{"compound": "non-crystalline In-Zn oxide of metal composition In:Zn = 1:3", "system": "Zn atom (bonded to 4 O; 3.89 Å from the defect) at an O vacancy (charge +2; the missing O was bonded to 1 In and 3 Zn; nearest metals Zn at 1.7 Å, In at 2.0 Å, Zn at 2.6 Å, Zn at 3.1 Å and Zn at 3.2 Å)", "method": "DFT-r2SCAN", "remark": "not checked against measurements; a learned potential made the glass; without the cell's charged background, about 0.2 eV higher per unit of positive charge; with the core hole its sign may differ", "ΔE_B(Zn 1s, initial state) with respect to the pristine-film Zn average [eV]": 0.18, "change in the atom's initial-state Zn 1s binding energy on introducing the defect [eV]": 0.08}
{"compound": "amorphous InGaZnO4 of low density (5.53 g/cm³)", "system": "Zn atom (bonded to 5 O; 2.22 Å from the defect) at an O vacancy holding one H (charge +1; as H on metal; the missing O was bonded to 3 Ga and 1 Zn; nearest metals Ga at 2.1 Å, Zn at 2.2 Å, Ga at 2.4 Å, Ga at 2.5 Å and Ga at 3.1 Å)", "method": "DFT-r2SCAN", "remark": "not checked against measurements; a learned potential made the glass; the structure isn't a minimum in HSE06; without the cell's charged background, about 0.2 eV higher per unit of positive charge; with the core hole its sign may differ", "ΔE_B(Zn 1s, initial state) with respect to the pristine-film Zn average [eV]": 0.19, "change in the atom's initial-state Zn 1s binding energy on introducing the defect [eV]": 0.43}
{"compound": "amorphous indium gallium zinc oxide with an atomic ratio of In:Ga:Zn = 5:1:6", "system": "Zn atom (bonded to 5 O; 3.77 Å from the defect) at an O vacancy (charge +2; the missing O was bonded to 1 In and 3 Zn; nearest metals Zn at 1.8 Å, Zn at 2.4 Å, Zn at 2.5 Å, Zn at 2.9 Å and In at 3.2 Å)", "method": "DFT-r2SCAN", "remark": "not checked against measurements; a learned potential made the glass; without the cell's charged background, about 0.2 eV higher per unit of positive charge; with the core hole its sign may differ", "ΔE_B(Zn 1s, initial state) with respect to the pristine-film Zn average [eV]": -0.14, "change in the atom's initial-state Zn 1s binding energy on introducing the defect [eV]": -0.09}
{"compound": "amorphous indium gallium zinc oxide with an atomic ratio of In:Ga:Zn = 1:1:2", "system": "Zn atom (bonded to 4 O; 3.30 Å from the defect) at interstitial H (charge +1; as a hydroxyl; nearest metals In at 2.5 Å, Zn at 2.5 Å, Zn at 2.5 Å, Ga at 2.9 Å and In at 3.2 Å)", "method": "DFT-r2SCAN", "remark": "not checked against measurements; a learned potential made the glass; without the cell's charged background, about 0.2 eV higher per unit of positive charge; with the core hole its sign may differ", "ΔE_B(Zn 1s, initial state) with respect to the pristine-film Zn average [eV]": 0.50, "change in the atom's initial-state Zn 1s binding energy on introducing the defect [eV]": 0.11}
{"compound": "non-crystalline In-Zn oxide of metal composition In:Zn = 1:1", "system": "Zn atom (bonded to 4 O; to 5 O without the defect; 2.28 Å from the defect) at an O vacancy holding two H (charge +2; as one H on metal and a hydroxyl; the missing O was bonded to 3 In and 1 Zn; nearest metals Zn at 1.9 Å, In at 2.2 Å, In at 2.2 Å, In at 2.7 Å and Zn at 3.3 Å)", "method": "DFT-r2SCAN", "remark": "not checked against measurements; a learned potential made the glass; the structure isn't a minimum in HSE06; without the cell's charged background, about 0.2 eV higher per unit of positive charge; with the core hole its sign may differ", "ΔE_B(Zn 1s, initial state) with respect to the pristine-film Zn average [eV]": 0.12, "change in the atom's initial-state Zn 1s binding energy on introducing the defect [eV]": 0.40}
{"compound": "amorphous indium gallium zinc oxide with an atomic ratio of In:Ga:Zn = 2:1:2", "system": "Zn atom (bonded to 4 O; 3.58 Å from the defect) at an O vacancy holding one H (charge +1; as H on metal; the missing O was bonded to 3 In and 1 Zn; nearest metals Zn at 1.8 Å, In at 2.2 Å, In at 2.4 Å, In at 2.6 Å and In at 3.2 Å)", "method": "DFT-r2SCAN", "remark": "not checked against measurements; a learned potential made the glass; without the cell's charged background, about 0.2 eV higher per unit of positive charge; with the core hole its sign may differ", "ΔE_B(Zn 1s, initial state) with respect to the pristine-film Zn average [eV]": 0.09, "change in the atom's initial-state Zn 1s binding energy on introducing the defect [eV]": 0.04}
{"compound": "amorphous In-Ga-Zn oxide (In:Ga:Zn = 2:1:3)", "system": "Zn atom (bonded to 3 O; 3.24 Å from the defect) at interstitial H (charge +1; as a hydroxyl; nearest metals Ga at 2.4 Å, In at 2.6 Å, In at 2.7 Å, In at 2.8 Å and In at 3.1 Å)", "method": "DFT-r2SCAN", "remark": "not checked against measurements; a learned potential made the glass; without the cell's charged background, about 0.2 eV higher per unit of positive charge; with the core hole its sign may differ", "ΔE_B(Zn 1s, initial state) with respect to the pristine-film Zn average [eV]": 1.03, "change in the atom's initial-state Zn 1s binding energy on introducing the defect [eV]": 0.10}
{"compound": "amorphous indium gallium zinc oxide with an atomic ratio of In:Ga:Zn = 1:1:4", "system": "Zn atom (bonded to 4 O; 3.43 Å from the defect) at an O vacancy (charge 0; the missing O was bonded to 1 In, 1 Ga and 2 Zn; nearest metals Ga at 1.6 Å, Zn at 1.7 Å, In at 2.4 Å, Zn at 2.6 Å and Zn at 3.3 Å)", "method": "DFT-r2SCAN", "remark": "not checked against measurements; a learned potential made the glass; with the core hole its sign may differ", "ΔE_B(Zn 1s, initial state) with respect to the pristine-film Zn average [eV]": 0.37, "change in the atom's initial-state Zn 1s binding energy on introducing the defect [eV]": 0.01}
{"compound": "amorphous indium gallium zinc oxide with an atomic ratio of In:Ga:Zn = 2:1:1", "system": "Zn atom (bonded to 3 O and 1 H; to 4 O without the defect; 2.20 Å from the defect) at an O vacancy holding two H (charge 0; as two H on metals; the missing O was bonded to 2 In and 2 Zn; nearest metals Zn at 2.0 Å, In at 2.1 Å, In at 2.2 Å, Zn at 2.5 Å and Zn at 3.4 Å)", "method": "DFT-r2SCAN", "remark": "not checked against measurements; a learned potential made the glass; with the core hole its sign may differ", "ΔE_B(Zn 1s, initial state) with respect to the pristine-film Zn average [eV]": 1.09, "change in the atom's initial-state Zn 1s binding energy on introducing the defect [eV]": 0.90}
{"compound": "amorphous indium gallium zinc oxide with an atomic ratio of In:Ga:Zn = 1:2:1", "system": "Zn atom (bonded to 4 O; 3.94 Å from the defect) at an O vacancy holding two H (charge 0; as two H on metals; the missing O was bonded to 1 Ga and 3 Zn; nearest metals Zn at 1.7 Å, Zn at 1.9 Å, Zn at 1.9 Å, Ga at 2.4 Å and In at 3.5 Å)", "method": "DFT-r2SCAN", "remark": "not checked against measurements; a learned potential made the glass; includes a lasting rearrangement of the glass; with the core hole its sign may differ", "ΔE_B(Zn 1s, initial state) with respect to the pristine-film Zn average [eV]": -0.34, "change in the atom's initial-state Zn 1s binding energy on introducing the defect [eV]": -0.05}
{"compound": "amorphous In-Ga-Zn oxide (In:Ga:Zn = 1:3:6)", "system": "Zn atom (bonded to 4 O; 3.77 Å from the defect) at an O vacancy holding two H (charge 0; as two H on metals; the missing O was bonded to 1 Ga and 3 Zn; nearest metals Ga at 1.9 Å, Zn at 2.0 Å, Zn at 2.0 Å, Zn at 2.3 Å and Ga at 3.4 Å)", "method": "DFT-r2SCAN", "remark": "not checked against measurements; a learned potential made the glass; with the core hole its sign may differ", "ΔE_B(Zn 1s, initial state) with respect to the pristine-film Zn average [eV]": -0.40, "change in the atom's initial-state Zn 1s binding energy on introducing the defect [eV]": 0.12}
{"compound": "amorphous In-Ga-Zn oxide (In:Ga:Zn = 1:3:2)", "system": "Zn atom (neighbours O at 1.91, 1.96, 1.97 and 2.11 Å; nearest metal Ga at 3.07 Å; 3.98 Å from the defect) at an O vacancy (charge +2; the missing O was bonded to 2 In, 1 Ga and 1 Zn; nearest metals Ga at 2.1 Å, In at 2.3 Å, Zn at 2.5 Å, In at 2.7 Å and Ga at 3.6 Å)", "method": "DFT-r2SCAN", "remark": "not checked against measurements; a learned potential made the glass; includes a lasting rearrangement of the glass; without the cell's charged background, about 0.2 eV higher per unit of positive charge; with the core hole its sign may differ", "ΔE_B(Zn 1s, initial state) with respect to the pristine-film Zn average [eV]": 0.03, "change in the atom's initial-state Zn 1s binding energy on introducing the defect [eV]": 0.71}
{"compound": "amorphous In-Ga-Zn oxide (In:Ga:Zn = 3:1:2)", "system": "Zn atom (bonded to 4 O; 2.90 Å from the defect) at an O vacancy (charge +2; the missing O was bonded to 3 In and 1 Zn; nearest metals In at 2.4 Å, In at 2.4 Å, In at 2.4 Å, Zn at 2.9 Å and In at 3.2 Å)", "method": "DFT-r2SCAN", "remark": "not checked against measurements; a learned potential made the glass; without the cell's charged background, about 0.2 eV higher per unit of positive charge; with the core hole its sign may differ", "ΔE_B(Zn 1s, initial state) with respect to the pristine-film Zn average [eV]": 0.28, "change in the atom's initial-state Zn 1s binding energy on introducing the defect [eV]": -0.08}
{"compound": "amorphous indium gallium zinc oxide with an atomic ratio of In:Ga:Zn = 4:2:3", "system": "Zn atom (neighbours O at 1.91, 1.92, 2.02 and 2.02 Å; nearest metal In at 2.88 Å), defect-free, quenched sample 1", "method": "DFT-r2SCAN", "remark": "not checked against measurements; a learned potential made the glass", "ΔE_B(Zn 1s, initial state) with respect to the pristine-film Zn average [eV]": 0.13}
{"compound": "amorphous In-Zn oxide (In:Zn = 1:5)", "system": "Zn atom (bonded to 4 O; 3.55 Å from the defect) at interstitial H (charge -1; as H on metal; nearest metals Zn at 1.7 Å, Zn at 1.7 Å, In at 2.7 Å, In at 3.0 Å and Zn at 3.0 Å)", "method": "DFT-r2SCAN", "remark": "not checked against measurements; a learned potential made the glass; usually not the lowest form at this charge; without the cell's charged background, about 0.2 eV higher per unit of positive charge; with the core hole its sign may differ", "ΔE_B(Zn 1s, initial state) with respect to the pristine-film Zn average [eV]": 0.30, "change in the atom's initial-state Zn 1s binding energy on introducing the defect [eV]": 0.10}